First-principles data

Compound, System, Method, Remark, E_seg relative to a substitutional site in bulk NiAl (negative if bound) [eV]
W-for-Al substitution at the NiAl(110)‖w-AlN(000-1) (N-terminated) coincidence interface, "solute replacing Al, d = 0.8 Å from the interface plane, solute density 1/0.93 nm⁻², coincidence cell 8:11, twist 12.4°, ε(AlN) = 3.7%, -2.7%", r2SCAN, "not checked against measurements; an idealized interface, with no sites tried inside the AlN", 0.10
Co substituting for Al at the Σ5 (210)[001] symmetric tilt grain boundary in CsCl-type NiAl, "substituting for Al 3.5 Å from the boundary plane, one solute atom per 0.73 nm²", r2SCAN, not checked against measurements, -0.04